DFT results

Within r2SCAN ΔSCF, a Li_Zn center in GaInO4Zn [#10] (Ga and Zn ordered in rows, charge -1, atom: Ga with 5 O at 1.87 to 2.05 Å, 3.1 Å from the defect) (remark: such values missed their lab check, which had only other elements) is found to have a ΔBE(Ga 2p) vs. defect-free bulk of -0.48 eV, an initial-state term of ΔE_B(Ga 2p) (defective minus perfect crystal) of -0.49 eV and a ΔE_B(Ga 2p) due to final-state effects (vs. the pristine host) of 0.01 eV.